With PBE, we obtain for BaSrSnTiO6 (Pmmm) (remark: doubtful: it includes the strain energy of another functional's geometry) a formation energy of -2.62 eV per atom.

When bulk Si (diamond structure, Fd-3m) is measured, the band gap is 1.12 eV. With PBE, we obtain for a c-silicon(1 1 1) slab (18.9 Å film with H-terminated surfaces) a calculated band gap of 0.86 eV.

With PBEsol, we obtain for a Ta2W2CN3(11-20) slab (P3m1) (4.4 Å thick film) a surface energy of 3.25 J/m².

With revPBE+D3(BJ), we obtain for a sheet of BiSbTeSe2 (remark: doubtful) an ionization energy of 5.55 eV.